Task: estimate the ωB97X-D3(BJ) result for the product complex of the gas-phase protolysis MoCp(CO)2(NO) + HI → MoI(CO)2(NO) + CpH (spin singlet).
Answer: H-C internuclear distance for the bond formed in going from reactants to products 1.10 Å and Mayer bond index of the H-C bond that the reaction creates 0.93

Task: estimate the dielectric-dependent range-separated hybrid r2SCAN result for W on Zr's site in free-standing monolayer 1T-ZrSe2.
Answer: largest stable q (signed) 2 e and q_min (stable charge states) -1 e

Q: What does r2SCAN + Boltzmann transport with a constant mean free path give for CaCdPb [P-62m] (r2SCAN structure) (remark: this method missed its lab check)?
A: The nH(295 K) from the magnitude of the mean Hall coefficient is 0.418 ×10²² cm⁻³ and the 295 K Hall mobility per nm of MFP is 2.55 cm2/V·s.

Q: What does PW6B95-D3(BJ)//ωB97X-D3(BJ) give for the gas-phase reaction Hf(N(CH3)2)3Cp + SiH(NH2)3 → HfH(N(CH3)2)2Cp + Si(NH2)3(N(CH3)2) (second reactant: a molecular model of a hydride on nitride; surface modeled: silicon nitride) (remark: not checked against measurements)?
A: The 298 K enthalpy of the transition structure for elementary step 1 of 2 on the singlet PES relative to infinitely separated reactants is 15.8 kJ/mol.